DFT results

Crystal & Case & Method & Remark & Result \\
\hline
amorphous indium gallium zinc oxide with an atomic ratio of In:Ga:Zn = 10:1:1 & In atom (with a share of the trapped electrons; neighbours O at 2.10, 2.12, 2.15 and 2.28 Å; nearest metal In at 2.87 Å; 1.85 Å from the defect) at an O vacancy (charge 0; the missing O was bonded to 3 In; nearest metals In at 1.5 Å, In at 1.9 Å, In at 2.6 Å, In at 3.0 Å and In at 3.5 Å) & r2SCAN ΔSCF & not checked against measurements; a learned potential made the glass & core-level In 3d binding-energy shift (relative to its element's mean in the defect-free film) -0.10 eV \\
amorphous Al2O3 on amorphous In3GaZn2O8 & In atom (bonded to 5 O at 2.05 to 2.20 Å; 3.5 Å from the defect's centre; 6.6 Å into the amorphous In3GaZn2O8 from the interface) at an O vacancy with added 2 H (charge +4; 5.7 Å into the amorphous In3GaZn2O8 from the interface) in a stack & HSE06 ΔSCF & atoms' shifts narrowly missed their lab check; one small model of the interface; includes a wider rearrangement of the stack; the passivant doesn't stay bonded at the defect; the defect has rebonded away from its first site & core-level In 3d binding-energy shift (relative to the mean line inside the amorphous In3GaZn2O8 without the defect) 1.30 eV \\
non-crystalline InGaZnO$_{4}$ & In atom (with a share of the trapped electrons; neighbours O at 2.17, 2.28 and 2.34 Å; nearest metal In at 2.97 Å; 3.02 Å from the defect) at interstitial H (charge -1; as a hydroxyl; nearest metals Ga at 2.5 Å, Ga at 2.5 Å, Ga at 2.8 Å, Ga at 2.9 Å and In at 3.0 Å) & HSE06 ΔSCF on r2SCAN geometries & not checked against measurements; a learned potential made the glass; metals trap two of the electrons, and in HSE06 such forms are almost never as stable as charge +1; includes a lasting rearrangement of the glass; without the cell's charged background, about 0.2 eV higher per unit of positive charge & core-level In 3d binding-energy shift (relative to its element's mean in the defect-free film) -0.09 eV \\
a-HfO$_{2}$-coated a-InGaZn$_{4}$O$_{7}$ & In atom (bonded to 6 O at 2.11 to 2.32 Å; 7.1 Å into the amorphous InGaZn4O7 from the interface) in a stack & HSE06 ΔSCF & atoms' shifts narrowly missed their lab check; one small model of the interface & core-level In 3d binding-energy shift (relative to the mean line inside the amorphous InGaZn4O7) -0.13 eV \\
amorphous InZnO_x (In/Zn = 1/1) & In atom (neighbours O at 2.08, 2.15, 2.16 and 2.19 Å; H at 1.85 Å; nearest metal Zn at 2.97 Å; 1.85 Å from the defect) at an O vacancy holding two H (charge +2; as one H on metal and a hydroxyl; the missing O was bonded to 2 In and 1 Zn; nearest metals Zn at 1.9 Å, In at 2.0 Å, In at 2.3 Å, In at 3.2 Å and In at 3.4 Å) & HSE06 ΔSCF on r2SCAN geometries & not checked against measurements; a learned potential made the glass; without the cell's charged background, about 0.2 eV higher per unit of positive charge & core-level In 3d binding-energy shift (relative to its element's mean in the defect-free film) 0.52 eV \\
amorphous InZnO_x (In/Zn = 1/2) & In atom (with a share of the trapped electrons; neighbours O at 2.07, 2.18 and 2.22 Å; nearest metal In at 2.84 Å; 1.69 Å from the defect) at an O vacancy (charge 0; the missing O was bonded to 4 In; nearest metals In at 1.7 Å, In at 1.8 Å, In at 2.5 Å, Zn at 2.9 Å and In at 2.9 Å) & LAK ΔSCF on r2SCAN geometries & not checked against measurements; a learned potential made the glass; includes a lasting rearrangement of the glass & core-level In 3d binding-energy shift (relative to its element's mean in the defect-free film) -0.15 eV \\
amorphous In-Zn oxide (In:Zn = 5:1) & In atom (neighbours O at 2.12, 2.13, 2.16, 2.18 and 2.34 Å; H at 1.98 Å; nearest metal In at 3.16 Å; 1.98 Å from the defect) at interstitial H (charge -1; as H on metal; nearest metals In at 2.0 Å, In at 2.0 Å, In at 2.7 Å, In at 3.1 Å and In at 3.2 Å) & HSE06 ΔSCF on r2SCAN geometries & not checked against measurements; a learned potential made the glass; usually not the lowest form at this charge; includes a lasting rearrangement of the glass; without the cell's charged background, about 0.2 eV higher per unit of positive charge & core-level In 3d binding-energy shift (relative to its element's mean in the defect-free film) 0.09 eV \\
amorphous InGaO_x (In/Ga = 3/1) & In atom (with a share of the trapped electrons; neighbours O at 2.13, 2.21, 2.27 and 2.27 Å; nearest metal In at 2.72 Å; 5.64 Å from the defect) at interstitial H (charge -1; as a hydroxyl; nearest metals In at 2.6 Å, In at 2.6 Å, In at 2.6 Å, In at 2.8 Å and In at 3.1 Å) & r2SCAN ΔSCF & not checked against measurements; a learned potential made the glass; it may ionize in a larger cell; metals trap two of the electrons, and in HSE06 such forms are almost never as stable as charge +1; includes a lasting rearrangement of the glass; without the cell's charged background, about 0.2 eV higher per unit of positive charge & core-level In 3d binding-energy shift (relative to its element's mean in the defect-free film) -0.81 eV \\
c-In$_{2}$O$_{3}$ & vanadium at the In position, charge +2, on the In site with 6 O at 2.13 to 2.23 Å, atom: In with 6 O at 2.10 to 2.33 Å, 3.8 Å from the defect & HSE06 ΔSCF on r2SCAN geometries & such values missed their lab check, which had only other elements & core-level In 3d binding-energy shift (relative to the same site in the perfect crystal) 0.78 eV; core-level In 3d binding-energy shift (relative to the mean over In's sites in the perfect crystal) 0.80 eV \\
amorphous In-Ga-Zn oxide (In:Ga:Zn = 2:2:1) & In atom (with a share of the trapped electrons; neighbours O at 2.21, 2.21 and 2.26 Å; nearest metal In at 3.15 Å; 3.88 Å from the defect) at interstitial H (charge -1; as a hydroxyl; nearest metals In at 2.6 Å, In at 2.6 Å, In at 2.8 Å, Zn at 3.1 Å and In at 3.2 Å) & LAK ΔSCF on r2SCAN geometries & not checked against measurements; a learned potential made the glass; metals trap two of the electrons, and in HSE06 such forms are almost never as stable as charge +1; includes a lasting rearrangement of the glass; without the cell's charged background, about 0.2 eV higher per unit of positive charge & core-level In 3d binding-energy shift (relative to its element's mean in the defect-free film) -0.20 eV \\
amorphous indium gallium zinc oxide with an atomic ratio of In:Ga:Zn = 2:1:3 & In atom (neighbours O at 2.09, 2.10, 2.12, 2.19, 2.30 and 2.30 Å; nearest metal Zn at 3.03 Å; 2.33 Å from the defect) at interstitial H (charge +1; as a hydroxyl; nearest metals In at 2.3 Å, Zn at 2.5 Å, In at 2.6 Å, Zn at 3.0 Å and In at 3.1 Å) & HSE06 ΔSCF on r2SCAN geometries & not checked against measurements; a learned potential made the glass; without the cell's charged background, about 0.2 eV higher per unit of positive charge & core-level In 3d binding-energy shift (relative to its element's mean in the defect-free film) -0.50 eV \\
amorphous In-Ga-Zn oxide (In:Ga:Zn = 5:1:6) & In atom (neighbours O at 2.06, 2.15, 2.18 and 2.32 Å; H at 1.81 Å; nearest metal Zn at 3.10 Å; 1.81 Å from the defect) at an O vacancy holding one H (charge -1; as H on metal; the missing O was bonded to 3 In; nearest metals In at 1.9 Å, In at 2.2 Å, In at 2.4 Å, In at 2.5 Å and Ga at 3.6 Å) & r2SCAN ΔSCF & not checked against measurements; a learned potential made the glass; it may ionize in a larger cell; metals trap two of the electrons, and in HSE06 such forms are almost never as stable as charge +1; includes a lasting rearrangement of the glass; without the cell's charged background, about 0.2 eV higher per unit of positive charge & core-level In 3d binding-energy shift (relative to its element's mean in the defect-free film) 0.24 eV \\